Simulation summary

C₆H₁₂CaO₁₄P₂ (P1̄) by HSE06 -> high-frequency relative permittivity 2.44, refr. index 1.56, refractive index anisotropy (Δn) 0.180, sub-bandgap reflectance 0.048, high-frequency polarizability α∞ 26.1 Å³ per formula unit
VMgLiO₄ (Cmcm) by HSE06 -> high-frequency relative permittivity 3.31, refr. index 1.82, refractive index anisotropy (Δn) 0.025, sub-bandgap reflectance 0.084, high-frequency polarizability α∞ 7.78 Å³ per formula unit
TmTlTe₂ (R3̄m) by r2SCAN and r2SCAN+rVV10 -> high-frequency relative permittivity 8.95, ε_ionic 11.4, refr. index 2.99, refractive index anisotropy (Δn) 0.118, sub-bandgap reflectance 0.249, high-frequency polarizability α∞ 23.0 Å³ per formula unit
Bi₂Ca₂O₇ (Imma) by r2SCAN (remark: has imaginary modes) -> high-frequency relative permittivity 4.84, refr. index 2.20, refractive index anisotropy (Δn) 0.085, sub-bandgap reflectance 0.141, high-frequency polarizability α∞ 20.8 Å³ per formula unit, highest infrared-active longitudinal optical mode frequency 721 cm-1
Zn₄P₆ON₁₂ (I4̄3m) by r2SCAN -> high-frequency relative permittivity 4.15, ε_ionic 4.43, refr. index 2.04, refractive index anisotropy (Δn) 0.000, sub-bandgap reflectance 0.116, high-frequency polarizability α∞ 31.6 Å³ per formula unit
AuOF (R3̄) by HSE06 -> high-frequency relative permittivity 3.58, refr. index 1.89, refractive index anisotropy (Δn) 0.013, sub-bandgap reflectance 0.095, high-frequency polarizability α∞ 5.91 Å³ per formula unit
NiCaF₅ (C2/c) by r2SCAN+U and HSE06 -> high-frequency relative permittivity 2.38, ε_ionic 2.96, refr. index 1.54, refractive index anisotropy (Δn) 0.052, sub-bandgap reflectance 0.046, high-frequency polarizability α∞ 7.19 Å³ per formula unit
calcite-type GaBO₃ (R3̄c) by r2SCAN -> high-frequency relative permittivity 3.46, ε_ionic 6.45, refr. index 1.86, refractive index anisotropy (Δn) 0.092, sub-bandgap reflectance 0.090, high-frequency polarizability α∞ 4.60 Å³ per formula unit
LaSrSbTe (R3m) by r2SCAN and r2SCAN+rVV10 -> high-frequency relative permittivity 9.04, ε_ionic 8.45, refr. index 3.01, refractive index anisotropy (Δn) 0.214, sub-bandgap reflectance 0.251, high-frequency polarizability α∞ 25.2 Å³ per formula unit
GaAs by r2SCAN -> high-frequency relative permittivity 11.6, ε_ionic 1.96, refr. index 3.41, refractive index anisotropy (Δn) 0.000, sub-bandgap reflectance 0.299, high-frequency polarizability α∞ 8.47 Å³ per formula unit [expt.: electronic permittivity = 10.9 (used at 9-11 um), refractive index = 3.6 (zincblende, single crystal, n0)]
S (P3₂21) by HSE06 -> high-frequency relative permittivity 5.00, refr. index 2.24, refractive index anisotropy (Δn) 0.813, sub-bandgap reflectance 0.146, high-frequency polarizability α∞ 3.25 Å³ per formula unit [expt.: S (Fddd): refractive index = 2.038 (native sulphur); S (sulphur, Fddd): size of the birefringence = 0.287 (at 589 nm, gamma minus alpha)]
GaKH₂ (Cmcm) by HSE06 -> high-frequency relative permittivity 4.92, refr. index 2.22, refractive index anisotropy (Δn) 1.016, sub-bandgap reflectance 0.143, high-frequency polarizability α∞ 9.73 Å³ per formula unit
CrPdBa₂O₆ (P3̄m1) by HSE06 -> high-frequency relative permittivity 4.84, refr. index 2.20, refractive index anisotropy (Δn) 0.625, sub-bandgap reflectance 0.141, high-frequency polarizability α∞ 19.0 Å³ per formula unit
rutile VO₂ (P4₂/mnm) by HSE06 -> high-frequency relative permittivity 7.78, refr. index 2.79, refractive index anisotropy (Δn) 0.123, sub-bandgap reflectance 0.223, high-frequency polarizability α∞ 4.88 Å³ per formula unit [expt.: electronic permittivity = 9 (rutile, along c, 353 K, metallic phase, free-carrier contribution excluded, infrared lattice modes); VO2 (P42/mnm): refractive index = 2.96 (film, at 633 nm, 341 K, metallic state, at transition)]
monoclinic GeP (C2/m) by r2SCAN and r2SCAN+rVV10 -> high-frequency relative permittivity 11.2, ε_ionic 0.98, refr. index 3.35, refractive index anisotropy (Δn) 0.227, sub-bandgap reflectance 0.292, high-frequency polarizability α∞ 7.90 Å³ per formula unit
Ba₄TeSe₂S (Imma) by HSE06 -> high-frequency relative permittivity 4.76, refr. index 2.18, refractive index anisotropy (Δn) 0.005, sub-bandgap reflectance 0.138, high-frequency polarizability α∞ 39.3 Å³ per formula unit